## GaSe (P-6m2, #187)
optB86b-vdW results
net magnetization: 0.00 μB/atom

## Zr7C3S6 (P-31m, #162)
r2SCAN results
net magnetization: 0.00 μB/atom

## Ta2Mg2SrBaN6 (P2/c, #13)
r2SCAN results
net magnetization: 0.00 μB/atom

## Co4ScSi2 (P4_2/mnm, #136)
r2SCAN results
net magnetization: 0.80 μB/atom

## AlPrO3 (Pbcm, #57)
r2SCAN results
remark: 4f moments left out
net magnetization: 0.00 μB/atom

## LiMgCu4 (F-43m)
PBEsol results
net magnetization: 0.00 μB/atom

## SiO2 (C2/m, #12)
r2SCAN+rVV10 results
net magnetization: 0.00 μB/atom

## C40 TiSi2
PBEsol results
net magnetization: 0.00 μB/atom

## W5ReSi12 (Cmmm)
r2SCAN results
net magnetization: 0.00 μB/atom

## ZrY2CaNaKSb2SeCl2 (P4/nmm, #129)
LDA results
net magnetization: 0.00 μB/atom

## CoMn2Ti3(PO4)6 (R3)
r2SCAN+U results
remark: the magnetic order is undecided
net magnetization: 0.36 μB/atom

## OsCa15O16 (Cmmm, #65)
r2SCAN results
net magnetization: 0.00 μB/atom

## ReCoN2 (Pmm2, #25)
r2SCAN results
remark: the magnetic order is undecided
net magnetization: 0.50 μB/atom

## Ti5Ge4 (Pnma)
r2SCAN results
net magnetization: 0.00 μB/atom

## SmRbS2 (R-3m, #166)
r2SCAN results
remark: 4f moments left out
net magnetization: 0.00 μB/atom

## TiSi2O6 (Fdd2, #43)
HSE06 results
net magnetization: 0.00 μB/atom

## Ta36Si17C18Sb (P-6m2, #187)
r2SCAN results
net magnetization: 0.00 μB/atom

## LuGdO3 (R-3, #148)
r2SCAN results
net magnetization: 0.00 μB/atom

## GaZnRh2 (Fm-3m, #225)
r2SCAN results
net magnetization: 0.00 μB/atom

## BaSrInTaO6 (I-4)
r2SCAN results
net magnetization: 0.00 μB/atom

## InW3O6 (P-1)
r2SCAN results
net magnetization: 0.00 μB/atom

## Rh2AgTe4 (C2/m, #12)
r2SCAN+rVV10 results
net magnetization: 0.00 μB/atom

## Al2MgGe4As2Te2 (P-3m1, #164)
r2SCAN+rVV10 results
net magnetization: 0.00 μB/atom

## SnNaP (P2_1/c, #14)
r2SCAN+rVV10 results
net magnetization: 0.00 μB/atom

## Co3Hf (Pm-3m, #221)
r2SCAN results
net magnetization: 0.70 μB/atom
lab value: Co3Hf (C15, Fd-3m): saturation moment per atom 0.09 μB

## TiZnNa2O4 (Pc, #7)
r2SCAN results
net magnetization: 0.00 μB/atom

## Cr2Fe2O9 (C2/c, #15)
r2SCAN+U+rVV10 results
net magnetization: 0.00 μB/atom

## V2TiO7 (C2/c, #15)
r2SCAN+U+rVV10 results
net magnetization: 0.00 μB/atom

## AgCdAlTe3 (Cm)
r2SCAN+rVV10 results
net magnetization: 0.00 μB/atom

## HfSiAs (P4/nmm, #129)
r2SCAN results
net magnetization: 0.00 μB/atom

## ScLaO3 (P6_3/mmc, #194)
HSE06 results
net magnetization: 0.00 μB/atom

## BeKSb (P6_3/mmc, #194)
HSE06 results
net magnetization: 0.00 μB/atom